Simulation summary

[hybrid DFT (HSE06)] InGaZnO4 in P2/m, Os on Ga's site, with its cations ordered, in its lowest form at each charge (remark: the supercell may bias an open shell's anisotropy; not checked against measurements): strain derivative of the defect formation energy, dE_f/dε, for biaxial tension in the (001) plane, q = +2, EF at the VBM = 37 meV/%, formation energy change per unit tensile strain under [100] uniaxial stress, q = +2, EF at the valence band maximum = 0 meV/%
[r2SCAN + harmonic transition-state theory] single C atom inserted into amorphous W2N, mean over cells, no tunneling (remark: not checked against measurements; the glass itself settled at a site, which makes this unsure; for H in metallic glasses such barriers are mostly above the measured ones; a learned potential made the glass; may be off by several orders of magnitude): decimal logarithm of diffusivity D in m²·s⁻¹ at T = 25 °C = -54.0, decimal logarithm of diffusivity D in m²·s⁻¹ at T = 100 °C = -44.4, decimal logarithm of diffusivity D in m²·s⁻¹ at T = 400 °C = -27.6
[optB88-vdW//r2SCAN+rVV10] clean ruthenium (0001) surface, reaction HfCp(NMe2)3 → C11H22HfN3* + H* (by C-H scission; HfCp(NMe2)3 = (cyclopentadienyl)tris(dimethylamido)hafnium) at a full inhibitor layer of methanesulfonic acid (bound by MeSO3H → CH3SO3* + ½ H2; 5.7 per nm²), less one molecule per cell,, 1.57 nm² cell (remark: not checked against measurements; a product has no bond to the surface, and might desorb; the inhibitors move aside, over an unknown barrier): energy of the adsorbed products relative to the separated reactants = -1.28 eV
[LAK on r2SCAN geometries] amorphous In-Ga-Zn oxide (In:Ga:Zn = 4:2:3), In atom (bonded to 6 O; 2.71 Å from the defect) at interstitial H (charge -1; as a hydroxyl; nearest metals In at 2.6 Å, In at 2.7 Å, In at 2.8 Å, In at 2.8 Å and Zn at 3.1 Å) (remark: such values missed their lab check, which had only other elements; a learned potential made the glass; it may ionize in a larger cell; metals trap two of the electrons, and in HSE06 such forms are almost never as stable as charge +1; includes a lasting rearrangement of the glass): quadrupole coupling constant C_Q of ¹¹⁵In = 69 MHz
[rev-vdW-DF2] SiH4 on the Si-terminated TiSi2(111) slab (Strukturbericht C54, initial Br adatom density 8.8 per nm²), 1.36 nm² cell (remark: the surface itself rearranges; the layer rearranges into a lower form than its reference; the layer has a lower arrangement that the search missed; the search may have missed a lower arrangement of the layer; may include a further rebuilding of the surface; the layer is metastable): intra-adsorbate Si–H bond length = 1.49 Å
[PBEsol + non-self-consistent spin-orbit coupling on rescaled r2SCAN geometries] Ir (iridium) in Fm-3m, freestanding (111) thin film (t = 1.33 nm), 6 atomic layers, 300 K, current along [1-21] (remark: not checked against measurements): width-normalized ballistic conductance = 27.6 G₀/nm, ballistic conductance normalised to cross-sectional area = 1.61 ×10¹⁵ S/m², per-area ballistic conductance ratio (G/A)/(G/A)_bulk = 0.839, σ/σ_bulk (same constant τ) = 0.635
[PBEsol on HSE06 geometries] Si (silicon), C at a substitutional site complexed with S at a substitutional site, charge +1, spin 1/2, about C3v symmetry, nucleus: Si with 4 Si at 2.36 Å, 7.19 Å from the atom with the most spin, mean of 3 alike (remark: sensitive to the k-mesh; the isotropic part lacks core polarization): ²⁹Si Fermi contact term = -1.23 MHz, ²⁹Si anisotropic hyperfine parameter b (with A∥ = a + 2b) = -1.03 MHz
[optB88-vdW//r2SCAN+rVV10] methylated a-SiO2 representing SiOCH, with surface densities of 2.8 nm⁻² for Si-CH3 and 1.4 nm⁻² for OH, reaction O-H* + Ru(C6H6)(chd) → O-Ru(chd)(C6H6·H)* (Ru(C6H6)(chd) = (benzene)(1,3-cyclohexadiene)ruthenium), 1.45 nm² cell (remark: not checked against measurements; one patch of a glass that a learned potential made; the slab may have a lower form): energy of the adsorbed products relative to the separated reactants = -0.30 eV
[ωB97M-V//ωB97X-D3(BJ)] post-reaction complex of the ligand exchange MoO2Cl2 + Zn(C2H5)2 → MoO2(C2H5)Cl + Zn(C2H5)Cl in the gas phase, singlet (remark: not checked against measurements): ΔH_298 with respect to the isolated reactants = -103.2 kJ mol⁻¹
[harmonic transition-state theory on optB88-vdW//rev-vdW-DF2] c-[C(CH2CH3)(O)CHCHCHCH]* → CH3CH2C(O)CHCHCHCH* on Mo(110) (remark: the same calculation in rev-vdW-DF2 missed its lab check on barriers): lg(k_fwd/s⁻¹) at 200 °C = 6.2, lg(k_fwd/s⁻¹) at 300 °C = 7.4, lg(k_fwd/s⁻¹) at 400 °C = 8.2, log10 of the reverse rate coefficient in s⁻¹ at 300 °C = 3.1
[r2SCAN+rVV10] bare (100) face of TiN, reaction MoF6 → MoF5* + F* at a full inhibitor layer of 3-hexyne (bound by hexyne → C6H9* + ½ H2; 2.8 per nm²), less one molecule per cell,, 1.78 nm² cell (remark: not checked against measurements; its electronic state is in doubt): energy of the adsorbed products relative to the separated reactants = -6.81 eV
[scalar-relativistic MP2] pair of neutral In and Os atoms in vacuum, lowest electronic state found, head-on collision, by centre-of-mass energy (remark: not checked against measurements; lacks spin-orbit coupling, which matters here): r_min(E = 10 eV) = 1.755 Å, r_min(E = 100 eV) = 1.242 Å